r2SCAN gives YGaBN3 (P3m1, #156) a hole mass (harmonic mean over directions) of 0.634 m_e.